DFT results

| Compound | System | Method | Remark | log10 of the reactive sticking coefficient at 300 °C, neglecting site blocking by the layer |
|---|---|---|---|---|
| the reaction AlH3(N(CH3)3)* → AlH2(N(CH3)3)* + H* on Ir(111) precovered with 3.1 acac per nm² | 1.61 nm² cell, acac: acetylacetonate | harmonic transition-state theory on r2SCAN+rVV10//rev-vdW-DF2 | the same calculation in rev-vdW-DF2 missed its lab check on clean surfaces' barriers; the layer has a lower arrangement that the search missed; the layer rearranges into a higher form than its reference, and a lower one may exist; the search may have missed a lower arrangement of the layer; any barrier to entering the layer is left out; may be too fast, as any rise to the separated fragments isn't counted | 0.0 |